DFT results

crystal & system & theory & remark & result \\
\hline
Sn_P in free-standing monolayer phosphorene & - & r2SCAN+rVV10 & the carrier is lower when delocalised; the same atoms are lower as another defect; such values missed their lab check & transition level above valence band (+1/0) -0.88 eV; transition level below conduction band (+1/0) 1.92 eV; transition level relative to the vacuum level (+1/0) -6.08 eV \\
adsorbed Cl atom on AlN(101̄0) with every outermost Al capped by one NH₂ and every outermost N by one H & coverage of 1.08 nm⁻² & ωB97M-V//r2SCAN+rVV10 & not checked against measurements & adsorption energy (negative if bound) -1.15 eV; adsorption energy (against half a free Cl2 molecule) 0.10 eV \\
glassy InGaZnO₄ & O atom (bonded to 2 In, 1 Ga and 1 Zn; 3.33 Å from the defect) at an O vacancy holding two H (charge 0; as two H on metals; the missing O was bonded to 1 In, 1 Ga and 1 Zn; nearest metals Ga at 1.9 Å, Zn at 2.3 Å, In at 2.5 Å, Ga at 2.8 Å and Ga at 3.1 Å) & LAK on r2SCAN geometries & such values missed their lab check; a learned potential made the glass; includes a lasting rearrangement of the glass & quadrupole coupling C_Q of ¹⁷O 0.67 MHz \\
α-cristobalite SiO₂(101) with a single-silanol surface concentration of 4.9 × 10¹⁴ cm⁻² & reaction O-InMe2* + H → O-InMe(CH2)* + H2 (hydrogen abstraction by a radical; following O-H* + InMe3 → O-InMe2* + CH4; the grafted In is bonded to one O and one OH of the surface), periodic cell with a 1.63 nm² cross section & HSE06-D3(BJ)//r2SCAN+rVV10 & - & calculated gap of the thin slab with its surface states (before the step) 5.89 eV; highest occupied level of the slab (before the step, relative to vacuum) -7.14 eV; lowest unoccupied level of the slab (before the step, relative to vacuum) -1.25 eV; calculated gap of the thin slab with its surface states (at the transition state) 3.18 eV; calculated gap of the thin slab with its surface states (after the step, with any gaseous product gone) 3.85 eV; highest occupied level of the slab (after the step, with any gaseous product gone, relative to vacuum) -6.38 eV \\
gas-phase dissociative electron attachment e⁻ + PMe2Ph → PMe2⁻ + Ph & - & ωB97M-V//ωB97X-D3(BJ) & not checked against measurements & thermochemical threshold energy at 0 K 3.01 eV \\
the reaction Ni(acac)2* → Ni(acac)* + acac* on Al/Ni-terminated NiAl(110) precovered with 12.2 Al per nm² & 1.64 nm² cell, acac: acetylacetonate & harmonic transition-state theory on optB88-vdW//rev-vdW-DF2 & the same calculation in rev-vdW-DF2 missed its lab check on clean surfaces' barriers; the barrier may be far too high, as the path may not begin at the reactant's lowest pose; the saddle has no imaginary mode on a rigid slab; the saddle is mainly another motion than the bond's breaking; may be too fast, as any rise to the separated fragments isn't counted & log10 of the reaction probability per collision from the gas (300 °C) 0.0 \\
S at the Σ5 (310)[001] symmetric tilt grain boundary in bcc Mo & interstitial, 6.37 solute atoms per nm² & PBEsol + Landauer transport & the same calculation in r2SCAN missed its lab check on pure metals' clean boundaries; the solute changed the boundary's structure; may not be converged & specific resistance added to the clean boundary's 0.709 fΩ m²; specific resistance 1.35 fΩ m²; mean electron reflection probability 63.0 %; Landauer conductance per area 0.4680 ×10¹⁵ S/m² \\
gas-phase reaction Si2H6 → SiH3SiH + H2 & - & r2SCAN-D4//PBE0-D3(BJ) & the same calculation in ωB97M-V missed its lab check on main-group barriers; the saddle lies below the separated products & activation enthalpy at 298 K (one step) 198.3 kJ/mol \\
amorphous In-Ga-Zn oxide (In:Ga:Zn = 5:1:6) & O atom (bonded to 4 In at 2.07 to 2.42 Å), defect-free, quenched sample 3 & LAK on r2SCAN geometries & such values missed their lab check; a learned potential made the glass & quadrupole coupling C_Q of ¹⁷O 2.01 MHz \\
gaseous RhCp(thf) & name: (cyclopentadienyl)(tetrahydrofuran)rhodium & B2GP-PLYP-D3(BJ)//ωB97X-D3(BJ) & not checked against measurements; a ground state's spin is unsure & adiabatic electron affinity (the anion is in loosely held pieces) 0.04 eV; anion vertical detachment energy (the anion is in loosely held pieces) 0.89 eV \\
the reaction hfac* → CF3C(O)CC(CF3)O* + H* on Rh(211) & hfac: hexafluoroacetylacetonate & RPBE//rev-vdW-DF2 & the top lies below the separated reactants or products & activation barrier from the adsorbed reactant 0.29 eV \\
acetylacetone (enol) adsorbed on Si0.5Ge0.5(100)-(2×1), with one Cl on each dimer atom & molecular adsorbate, areal density 0.82 nm⁻² & r2SCAN+rVV10 & one random arrangement of the alloy & net Bader charge on the adsorbate 0.02 e; vacuum level shift on adsorption -0.21 eV \\